First-principles data

At the r2SCAN level, Cl6 Hg1 Rb1 Tl1 (P312, #149) shows an incompressibility of 15 GPa.

At the PET-OMat-S (machine-learned potential) level, Cr2 Cu5 Ni1 (I4/mmm, #139) shows an incompressibility of 125 GPa.

According to PBEsol, N1 Ti1 V2 (P4/nmm, #129) has an incompressibility of 229 GPa.

According to MACE-MPA-0 (machine-learned potential), Co1 Mn1 Pt1 Ti1 (Pmmm, #47) has an incompressibility of 180 GPa.

According to MACE-MPA-0 (machine-learned potential), Ag1 Co3 Rh1 (R3m, #160) has an incompressibility of 171 GPa.

At the HSE06 level, Ag1 Al1 Zr1 (P6̄2m, #189) shows an incompressibility of 119 GPa.

At the PBEsol level, Cr1 Ti1 V2 (Fm3̄m, #225) shows an incompressibility of 187 GPa.

At the PBEsol level, FrRbMnF5 (Pmmm) shows an incompressibility of 23 GPa.

At the SevenNet-l3i5 (machine-learned potential) level, Cr1 Ru4 (I4/m, #87) shows an incompressibility of 294 GPa.

At the LDA level, Ca1 N1 O2 Ta1 (P4/mmm, #123) shows an incompressibility of 226 GPa.

According to MACE-MPA-0 (machine-learned potential), Co3 Fe1 Mn1 Pt3 (P4mm, #99) has an incompressibility of 204 GPa.

According to PET-OMat-S (machine-learned potential), LaKSeTe (R3m) has an incompressibility of 28 GPa.

At the PBEsol level, Ga1 Ir2 Sc1 (Fm3̄m, #225) shows an incompressibility of 218 GPa.

At the PET-OMat-S (machine-learned potential) level, Al1 Cd1 Y1 (P6₃/mmc, #194) shows an incompressibility of 65 GPa.

At the PBEsol level, HfZrIr2Co2In2 (P-4m2) shows an incompressibility of 190 GPa.

According to PET-OMat-S (machine-learned potential), CoPd2IrGe8 (C2) has an incompressibility of 116 GPa.